Relaxed structures from a DFT study of perovskite SrHfO3 with 1 Zn for Hf and 2 Nb for Hf in 8 formula units; lowest arrangement found, stress-free

They can include metastable forms, forms that only their symmetry keeps from distorting, and reference structures, such as a clean host or a free molecule. Many lattices were held, and may come from another functional. Learned potentials proposed many of the starting structures, and made any amorphous part.

A crystal, started in the perovskite structure (Hf5Nb2Sr8ZnO24), relaxed in PBEsol with the lattice free:
{"group": "P-1", "cell": {"a": 8.061, "b": 8.087, "c": 8.104, "alpha": 89.88, "beta": 89.67, "gamma": 89.91}, "sites": [["Hf", "1a", 0, 0, 0], ["Hf", "1b", 0, 0, 0.5], ["Hf", "1c", 0, 0.5, 0], ["Hf", "1f", 0.5, 0, 0.5], ["Hf", "1g", 0, 0.5, 0.5], ["Nb", "1d", 0.5, 0, 0], ["Nb", "1h", 0.5, 0.5, 0.5], ["O", "2i", 0.0288, 0.7491, 0.4471], ["O", "2i", 0.0295, 0.5436, 0.7483], ["O", "2i", 0.0368, 0.9553, 0.7508], ["O", "2i", 0.0384, 0.2485, 0.9654], ["O", "2i", 0.2504, 0.5307, 0.0288], ["O", "2i", 0.2519, 0.0436, 0.4652], ["O", "2i", 0.2555, 0.4618, 0.4708], ["O", "2i", 0.2555, 0.9684, 0.035], ["O", "2i", 0.4569, 0.7454, 0.5197], ["O", "2i", 0.4658, 0.0271, 0.7543], ["O", "2i", 0.4718, 0.4738, 0.7366], ["O", "2i", 0.4748, 0.2368, 0.0285], ["Sr", "2i", 0.2399, 0.2572, 0.2306], ["Sr", "2i", 0.245, 0.2553, 0.7397], ["Sr", "2i", 0.2688, 0.7387, 0.7761], ["Sr", "2i", 0.2703, 0.7393, 0.2492], ["Zn", "1e", 0.5, 0.5, 0]]}

A crystal, started in the perovskite structure (Hf5Nb2Sr8ZnO24), relaxed in r2SCAN+rVV10 with the lattice free:
{"group": "P-1", "cell": {"a": 8.071, "b": 8.097, "c": 8.11, "alpha": 89.92, "beta": 89.85, "gamma": 89.93}, "sites": [["Hf", "1a", 0, 0, 0], ["Hf", "1b", 0, 0, 0.5], ["Hf", "1c", 0, 0.5, 0], ["Hf", "1f", 0.5, 0, 0.5], ["Hf", "1g", 0, 0.5, 0.5], ["Nb", "1d", 0.5, 0, 0], ["Nb", "1h", 0.5, 0.5, 0.5], ["O", "2i", 0.0262, 0.5425, 0.7484], ["O", "2i", 0.029, 0.7491, 0.4495], ["O", "2i", 0.0339, 0.2485, 0.9647], ["O", "2i", 0.0361, 0.9567, 0.7509], ["O", "2i", 0.2505, 0.5274, 0.0255], ["O", "2i", 0.252, 0.042, 0.4659], ["O", "2i", 0.2554, 0.4626, 0.4743], ["O", "2i", 0.2554, 0.9715, 0.0346], ["O", "2i", 0.4586, 0.7456, 0.5177], ["O", "2i", 0.4661, 0.0238, 0.7542], ["O", "2i", 0.4754, 0.477, 0.7371], ["O", "2i", 0.4765, 0.2372, 0.0245], ["Sr", "2i", 0.2428, 0.2578, 0.2317], ["Sr", "2i", 0.2467, 0.256, 0.7429], ["Sr", "2i", 0.267, 0.7389, 0.7735], ["Sr", "2i", 0.2677, 0.7393, 0.2473], ["Zn", "1e", 0.5, 0.5, 0]]}

A crystal, started in the perovskite structure (Hf5Nb2Sr8ZnO24), relaxed in LDA with the lattice free:
{"group": "P-1", "cell": {"a": 7.99, "b": 8.014, "c": 8.033, "alpha": 89.88, "beta": 89.65, "gamma": 89.91}, "sites": [["Hf", "1a", 0, 0, 0], ["Hf", "1b", 0, 0, 0.5], ["Hf", "1c", 0, 0.5, 0], ["Hf", "1f", 0.5, 0, 0.5], ["Hf", "1g", 0, 0.5, 0.5], ["Nb", "1d", 0.5, 0, 0], ["Nb", "1h", 0.5, 0.5, 0.5], ["O", "2i", 0.0299, 0.7492, 0.4445], ["O", "2i", 0.0303, 0.5456, 0.7484], ["O", "2i", 0.0388, 0.9534, 0.7508], ["O", "2i", 0.0393, 0.2486, 0.964], ["O", "2i", 0.251, 0.5309, 0.0294], ["O", "2i", 0.2519, 0.0461, 0.4637], ["O", "2i", 0.2554, 0.9681, 0.0371], ["O", "2i", 0.2555, 0.4595, 0.4702], ["O", "2i", 0.4544, 0.7454, 0.5191], ["O", "2i", 0.4638, 0.0269, 0.7543], ["O", "2i", 0.4712, 0.4738, 0.7377], ["O", "2i", 0.4747, 0.238, 0.0281], ["Sr", "2i", 0.239, 0.2574, 0.2293], ["Sr", "2i", 0.2446, 0.2553, 0.7385], ["Sr", "2i", 0.27, 0.7385, 0.7771], ["Sr", "2i", 0.2715, 0.7391, 0.2491], ["Zn", "1e", 0.5, 0.5, 0]]}
